Simulation summary

We ran HSE06 on KBaEuWO6 in F-43m, cubic and found that its computed lowest direct bandgap is 3.53 eV.

We ran HSE06 on Pa2N3H in C2/m and found that its computed lowest direct bandgap is 2.68 eV, its computed band gap with SOC is 2.38 eV and its computed minimum direct band gap with spin-orbit coupling is 2.63 eV.

We ran HSE06 on BaIn2Te4 in I4/m, tetragonal and found that its computed lowest direct bandgap is 2.38 eV, its computed band gap with SOC is 1.34 eV and its computed minimum direct band gap with spin-orbit coupling is 2.24 eV.

When C22H18N4O2S2 in P-1, triclinic is calculated with HSE06, the computed lowest direct bandgap is 2.78 eV and the computed band gap with SOC is 2.77 eV.